Computed values

Calculations on Mn migration by the interstitial mechanism in HfO2 (Pca21) (path: the lowest for long-range travel along one line, charge 0) with HSE06 (remark: a change of spin could lower the barrier; a rival form or path lies close; not checked against measurements) yield a migration volume (positive if pressure raises the barrier) of 6.7 Å³.